Calculated properties

Within r2SCAN+rVV10, La6GeSe4 (Cmcm) is found to have a number of electrons in occupied 4p states per Ge atom of 3.0, an occupied Ge 4p band center relative to the Fermi level of -1.71 eV, a number of electrons in occupied 4p states per Se atom of 4.4 and an occupied Se 4p band center relative to the Fermi level of -4.37 eV.
Bi2 In6 Ir1 (#38) was studied in r2SCAN+rVV10, where its number of electrons in occupied 5d states per Ir atom equals 8.1, its occupied Ir 5d band center relative to the Fermi level equals -2.80 eV, its number of electrons in occupied 5s states per In atom equals 1.2, its occupied In 5s band center relative to the Fermi level equals -5.26 eV, its number of electrons in occupied 5p states per In atom equals 1.8 and its number of electrons in occupied 6s states per Bi atom equals 1.7.